First-principles data

compound & case & method & remark & modification-induced vacuum level shift, measured against the potential deep inside the slab [eV] \\
\hline
InP(110) + 1.4 Br/nm² (adsorbed on the bare surface) & lateral cell area of 1.47 nm² & RPBE//r²SCAN+rVV10 & r2SCAN+rVV10 missed its lab check on level shifts & 0.38 \\
3.7 H/nm² adsorbed on the initially bare 4H-SiC (11-20) surface & lateral cell area of 1.07 nm² & RPBE//r²SCAN+rVV10 & r2SCAN+rVV10 missed its lab check on level shifts & -0.30 \\
HF-dosed β-Si3N4(0001) with 6.0 nm⁻² NH2 and 6.0 nm⁻² NH, at HF coverage 0.7 nm⁻² & lateral cell area of 1.50 nm² & rev-vdW-DF2//r²SCAN+rVV10 & - & 0.25 \\
fluorinated TiO2 anatase (001) carrying 4.7 atop F per square nanometre, after each of 0.8 O per square nanometre was replaced by 2 F & lateral cell area of 1.28 nm² & r²SCAN+rVV10 & a rebuilt layer, which a real surface needn't reach & 0.06 \\